Computed values

LAK with a full core hole on r²SCAN geometries predicts that an O atom (neighbours Ga at 1.89 Å (which has 4 O), Zn at 1.93 Å (4 O), In at 2.09 Å (6 O)) in a-In–Ga–Zn–O with cation ratio In:Ga:Zn = 3:2:1 (quenched sample no. 5, free of defects, convolved with a 1 eV broadening function, energies calibrated on the observed peak of ZnO) (remark: not checked against measurements; a learned potential made the glass) has a σ_peak (O K-edge absorption, 1st of 3 peaks) of 0.99 Mb, an oxygen K-edge photoabsorption cross section at peak 2 of 3 of 0.78 Mb and a photoabsorption cross-section σ at the 3rd of 3 O K-edge peaks of 0.59 Mb.

DD-PBE0 gives oxygen vacancy in amorphous indium–gallium–zinc oxide (In:Ga:Zn atomic ratio 2:1:1) (N = 171 atoms, sample 4) (remark: a learned potential made the glass; not checked against measurements; corrected for the glass's own relaxation) an energy separation E_C − E_T for the +2/0 transition between the lowest-energy sites of the two charge states of 0.01 eV.